Simulation summary

Crystal, System, Method, Remark, Initial-state O 1s core-level binding energy shift relative to the O average in the defect-free film [eV], Initial-state O 1s core-level binding energy shift relative to the same atom in the defect-free structure [eV]
amorphous In-Zn oxide (In:Zn = 2:1), "O atom (bonded to 3 In and 1 Zn; 3.29 Å from the defect) at an O vacancy holding one H (charge +1; as H on metal; the missing O was bonded to 4 In and 1 Zn; nearest metals Zn at 2.1 Å, In at 2.3 Å, In at 2.3 Å, In at 2.5 Å and In at 2.7 Å)", r²SCAN, "not checked against measurements; a learned potential made the glass; without the cell's charged background, about 0.2 eV higher per unit of positive charge; with the core hole its sign may differ", -0.02, -0.15
amorphous In-Ga-Zn-O (In:Ga:Zn = 3:1:1), "O atom (bonded to 1 In, 1 Ga and 1 Zn; 3.21 Å from the defect) at interstitial H (charge -1; as a hydroxyl; nearest metals In at 2.3 Å, Zn at 2.3 Å, Zn at 2.6 Å, In at 2.7 Å and In at 2.8 Å)", r²SCAN, "not checked against measurements; a learned potential made the glass; it may ionize in a larger cell; metals trap two of the electrons, and in HSE06 such forms are almost never as stable as charge +1; without the cell's charged background, about 0.2 eV higher per unit of positive charge; with the core hole its sign may differ", 0.09, -0.14